| Formula | Space group | Case | Method | Remark | Isotropic ¹⁷O hyperfine coupling a [MHz] | Axial ¹⁷O hyperfine coupling b (A∥ = a + 2b) [MHz] | Quadrupole coupling eQVzz/h of ¹⁷O [MHz] | Net spin on the atom (in its Voronoi cell) [electrons] |
|---|---|---|---|---|---|---|---|---|
| α-aluminium oxide | - | Si(Al)-v(O) complex, charge 0, spin 1/2, about C1 symmetry, nucleus: O with 4 Al at 1.83 to 2.02 Å, 4.35 Å from the atom with the most spin | DD-PBE0 on HSE06 geometries | this charge is never the stable one | -86.9 | -7.85 | 2.34 | 0.057 |
| quartz (silicon dioxide) | P3221, trigonal | C(O)-Ge(Si) complex, charge 0, spin 1, about C1 symmetry, nucleus: O with 1 Si at 1.60 Å and 1 Ge at 1.74 Å, 2.93 Å from the atom with the most spin | DD-PBE0 on HSE06 geometries | - | -4.81 | -1.20 | -6.22 | 0.014 |
| IGZO | P2/m, monoclinic | Fe(Ga) defect, Ga and Zn ordered in rows, charge 0, spin 5/2, about Cs symmetry, nucleus: O with 1 Fe at 1.89 Å, 2 Zn at 1.97 Å and 1 Ga at 2.17 Å, 1.89 Å from the atom with the most spin | DD-PBE0 on HSE06 geometries | - | -12.4 | -2.53 | 1.74 | 0.174 |
| ferroelectric orthorhombic hafnium dioxide | - | v(Hf)-v(O) complex, charge -3, spin 1/2, on the O site with 3 Hf at a mean 2.10 Å, about C1 symmetry, nucleus: O with 2 Hf at 1.93 to 1.99 Å, 3.16 Å from the atom with the most spin | PBEsol on HSE06 geometries | the electron may be partly the host's own | -9.66 | -1.25 | -0.88 | 0.036 |